First-principles data

orthorhombic CoIn2Y in Cmcm was studied in DFT (r2SCAN), where its magnetic moment equals 0.00 μB per atom. Li2CdNpF8 in I-4 was studied in DFT (r2SCAN), where its magnetic moment equals 0.25 μB per atom. Within DFT (r2SCAN), Hf3Fe4Ge4 in Immm is found to have a magnetic moment of 0.00 μB per atom. monoclinic C6K4N6V in P2_1/c was studied in DFT (r2SCAN), where its magnetic moment equals 0.09 μB per atom. Within DFT (r2SCAN), tetragonal CuMnTi2 in P4/mmm is found to have a magnetic moment of 0.03 μB per atom. Within DFT (r2SCAN), monoclinic F6RuSr in C2 is found to have a magnetic moment of 0.00 μB per atom. Within r²SCAN+U+rVV10, trigonal Cl9Cr2GaRb3 in P-3m1 is found to have a magnetic moment of 0.00 μB per atom. MnMoO4 in Cmcm was studied in r²SCAN+U, where its magnetic moment equals 0.00 μB per atom. orthorhombic NO3Ra2U in Immm was studied in DFT (r2SCAN), where its magnetic moment equals 0.00 μB per atom. triclinic O8Ti4V in P1 was studied in r²SCAN+U, where its magnetic moment equals 0.00 μB per atom. triclinic Cl12Cu5Pd in P-1 was studied in r²SCAN+rVV10, where its magnetic moment equals 0.00 μB per atom. AgTiTeO6 in C2/c was studied in DFT (r2SCAN), where its magnetic moment equals 0.00 μB per atom. orthorhombic CdCrF6Rb in Imma was studied in r²SCAN+U, where its magnetic moment equals 0.00 μB per atom. orthorhombic Co7Ir3 in Amm2 was studied in DFT (r2SCAN), where its magnetic moment equals 1.51 μB per atom. Within DFT (r2SCAN), rhombohedral CoRh2Sc4Zn in R-3m is found to have a magnetic moment of 0.00 μB per atom. hexagonal CsNp3O9 in P6/mmm was studied in DFT (r2SCAN), where its magnetic moment equals 0.00 μB per atom. Within r²SCAN+rVV10, Rb3Sc2CrTe6 in C2/m is found to have a magnetic moment of 0.25 μB per atom. orthorhombic Cl7Cs3Cu2 in Ccce was studied in r²SCAN+U+rVV10, where its magnetic moment equals 0.00 μB per atom. Within DFT (r2SCAN), Fe2HfSb in P63/mmc is found to have a magnetic moment of 0.00 μB per atom. trigonal CrLiS2 in P-3m1 was studied in DFT (r2SCAN), where its magnetic moment equals 0.00 μB per atom. orthorhombic CrIrPtV in Pmmm was studied in DFT (r2SCAN), where its magnetic moment equals 0.38 μB per atom. rhombohedral Mn4S8Sn in R-3m was studied in DFT (r2SCAN), where its magnetic moment equals 1.08 μB per atom. RbAg2MnCl6 in P-1 was studied in r²SCAN+U+rVV10, where its magnetic moment equals 0.00 μB per atom. Within DFT (r2SCAN), monoclinic Co2FeLa8 in C2/m is found to have a magnetic moment of 0.00 μB per atom.